Calculated properties

Calculations on the (100) surface of LaRhGa [P4/nmm] (8.6 Å film) with PBEsol yield a work function φ of 3.3 eV.